Simulation summary

Within DFT (r2SCAN), orthorhombic Y$_{2}$GaSbO$_{7}$ (Imma) is found to have an average Bader volume of Y of 12.3 Å³, an average Bader volume of Ga of 7.3 Å³, an average Bader volume of Sb of 8.9 Å³ and an average Bader volume of O of 13.1 Å³. Within DFT (r2SCAN), monoclinic ZrTiRh$_{2}$Sb$_{2}$ (Pm) is found to have an average Bader volume of Zr of 14.5 Å³, an average Bader volume of Ti of 11.3 Å³, an average Bader volume of Rh of 21.7 Å³ and an average Bader volume of Sb of 25.1 Å³. orthorhombic GdIr$_{2}$B$_{2}$ (Fddd) was studied in DFT (r2SCAN), where its average Bader volume of Gd equals 16.9 Å³, its average Bader volume of Ir equals 19.8 Å³ and its average Bader volume of B equals 8.5 Å³. Within r2SCAN+rVV10, rhombohedral Sb$_{2}$Po$_{2}$Se (R$\bar{3}$m) is found to have an average Bader volume of Sb of 25.9 Å³, an average Bader volume of Po of 40.4 Å³ and an average Bader volume of Se of 28.2 Å³. tetragonal Fr$_{2}$KMnF$_{6}$ (I4/mmm) was studied in r2SCAN+U, where its average Bader volume of Fr equals 36.9 Å³, its average Bader volume of K equals 18.4 Å³, its average Bader volume of Mn equals 7.5 Å³ and its average Bader volume of F equals 15.2 Å³. rhombohedral WCr$_{7}$ (R$\bar{3}$m) was studied in DFT (r2SCAN), where its average Bader volume of W equals 18.3 Å³ and its average Bader volume of Cr equals 12.6 Å³. Within r2SCAN+rVV10, monoclinic SrTeSe$_{2}$ (Pm) is found to have an average Bader volume of Sr of 19.9 Å³, an average Bader volume of Te of 30.9 Å³ and an average Bader volume of Se of 33.1 Å³. tetragonal La$_{8}$Al (I4/mmm) was studied in DFT (r2SCAN), where its average Bader volume of La equals 33.9 Å³ and its average Bader volume of Al equals 35.3 Å³. Within DFT (r2SCAN), orthorhombic Ba$_{2}$SnS$_{3}$F$_{2}$ (Pnma) is found to have an average Bader volume of Ba of 24.7 Å³, an average Bader volume of Sn of 18.1 Å³, an average Bader volume of S of 31.8 Å³ and an average Bader volume of F of 14.8 Å³. Mg14CrVO16 (P4/mmm) was studied in r2SCAN+U, where its average Bader volume of Mg equals 4.5 Å³, its average Bader volume of Cr equals 9.3 Å³, its average Bader volume of V equals 9.3 Å³ and its average Bader volume of O equals 13.8 Å³. Within DFT (r2SCAN), rhombohedral Cs$_{2}$RaZn$_{3}$F$_{12}$ (R$\bar{3}$m) is found to have an average Bader volume of Cs of 35.4 Å³, an average Bader volume of Ra of 26.2 Å³, an average Bader volume of Zn of 7.7 Å³ and an average Bader volume of F of 14.9 Å³. tetragonal Pd$_{7}$InBi$_{2}$ (I4/mmm) was studied in DFT (r2SCAN), where its average Bader volume of Pd equals 18.3 Å³, its average Bader volume of In equals 14.6 Å³ and its average Bader volume of Bi equals 22.5 Å³. orthorhombic Ba$_{4}$PdCu$_{3}$ (Pmm2) was studied in DFT (r2SCAN), where its average Bader volume of Ba equals 33.7 Å³, its average Bader volume of Pd equals 33.8 Å³ and its average Bader volume of Cu equals 30.2 Å³. Within r2SCAN+U, monoclinic Mn$_{2}$Si(P$_{2}$O$_{7}$)$_{2}$ (C2/c) is found to have an average Bader volume of Mn of 10.2 Å³, an average Bader volume of Si of 2.7 Å³, an average Bader volume of P of 2.8 Å³ and an average Bader volume of O of 16.1 Å³. Within DFT (r2SCAN), tetragonal MgWRh$_{2}$ (P4/mmm) is found to have an average Bader volume of Mg of 5.2 Å³, an average Bader volume of W of 13.8 Å³ and an average Bader volume of Rh of 20.0 Å³. Tl3Al13S21 (Cm) was studied in DFT (r2SCAN), where its average Bader volume of Tl equals 33.9 Å³, its average Bader volume of Al equals 5.2 Å³ and its average Bader volume of S equals 33.0 Å³.